Q: What does r²SCAN give for the N(O)-Hᵢ associate in argutite (germanium oxide) (charge 0, Cs symmetry, local vibrational mode: the 3rd highest of 3, a bend or wag of H across its bond to N)?
A: The share of the mode's kinetic energy (on the defect's H) is 0.89, the share of the mode's kinetic energy (on the defect's N) is 0.10 and the angle of the motion from the c axis (for the defect's H) is 0 degrees.

Q: What does r²SCAN give for B on Ga's site next to Be on Ga's site in wurtzite GaN (P63mc) (charge 0, Cs symmetry, local vibrational mode: the 10th highest of 11, in a phonon gap)?
A: The share of the mode's kinetic energy (on an N 1.70 Å from the defect's Be) is 0.03, the share of the mode's kinetic energy (on an N 1.69 Å from the defect's Be) is 0.02, the share of the mode's kinetic energy (on an N 1.71 Å from the defect's Be) is 0.02 and the angle of the motion from the c axis (for the defect's Be) is 2 degrees.

Q: What does r²SCAN give for the C(Si)-Mg(Si) associate in 4H-silicon carbide (4H polytype, charge -2, C1 symmetry, local vibrational mode: the 3rd highest of 4, mostly of atoms other than the defect's C, in a phonon gap)?
A: The share of the mode's kinetic energy (on a C 1.59 Å from the defect's C) is 0.31, the share of the mode's kinetic energy (on a C 1.70 Å from the defect's C) is 0.10, the share of the mode's kinetic energy (on a C 1.66 Å from the defect's C) is 0.10, the share of the mode's kinetic energy (on a C 1.71 Å from the defect's C) is 0.09, the share of the mode's kinetic energy (on the defect's C) is 0.07 and the share of the mode's kinetic energy (on a nearby Mg) is 0.02.